A surface Ti atom (bonded to 5 O, and to C of the adsorbate; 0.9 Å below the adsorbate-free surface's top heavy atom) beside the adsorbed product of the step InMe3 → InMe2* + Me* on clean (110) face of TiO2 in the rutile structure (surface concentration Γ = 0.87 nm⁻²) was studied in PBEsol ΔSCF on r2SCAN+rVV10 geometries (remark: its lab check passed, but had no case like this; its calibration, in a metal, may not carry over; the product may have lower forms; less sure, as electrons probably drifted into a level that the hole pulls down; less sure for a transition metal in a compound), where its core-level Ti 2p3/2 binding energy (from the vacuum level of the adsorbate-free surface, calibrated to one measured line) equals 463.04 eV.